Calculated properties

Crystal  Symmetry  Case  Method  Remark  Surface energy [J/m²]
AlRu4Ti5  P4/mmm  (110)-oriented surface, 8.7 Å thin film  DFT (r2SCAN)  -  2.44
AuHf2Pt  P21/m  (100)-oriented surface, 10.2 Å thin film  BEEF-vdW  doubtful: it includes the strain energy of another functional's geometry  1.68
Ga3Ge2La3Pd  P-62m  (10-10)-oriented surface, 18.8 Å thin film  DFT-PBEsol  -  0.98
FeTeO3F  P21/c  (001) surface, 18.5 Å film  hybrid DFT (HSE06)  not the ground state  1.29
RhRu4Sc5  P4/mmm  (110)-oriented surface, 6.7 Å thin film  PET-MAD-S 1.6 (machine-learned potential)  -  2.18
BiFr3  Fm-3m  (110)-oriented surface, 9.9 Å thin film  PET-MAD-S 1.6 (machine-learned potential)  -  0.11
LaAu4  I4/mmm  (001) surface, 7.2 Å film  HISS  doubtful: it includes the strain energy of another functional's geometry  0.84
MoSi2-type Ti2Pd  I4/mmm  (101) surface, 14.7 Å film  DFT (r2SCAN)  -  2.21
BaCs2I4  C2/m  (001)-oriented surface, 9.3 Å thin film  hybrid DFT (HSE06)  -  0.09
Ti3PdAl2  Cmmm  (100) surface, 9.5 Å film  DFT (r2SCAN)  -  1.94
AlCaPt  Pnma  (100)-oriented surface, 7.1 Å thin film  hybrid DFT (HSE06)  doubtful: it includes the strain energy of another functional's geometry  1.24
AgCuScY  P4mm  (110)-oriented surface, 11.9 Å thin film  DFT (r2SCAN)  -  1.16
rubidium  I4/mmm  (001)-oriented surface, 16.0 Å thin film  r²SCAN+SOC  -  0.10
MgIr2O6  P42/mnm  (001) surface, 18.5 Å film  MACE-MPA-0 (machine-learned potential)  -  1.66
CuNbPtRh  I-4m2  (100)-oriented surface, 7.8 Å thin film  DFT (LDA)  doubtful: it includes the strain energy of another functional's geometry  2.91
MnCoPtAl  F-43m  (110) surface, 6.3 Å film  DFT-PBEsol  -  2.16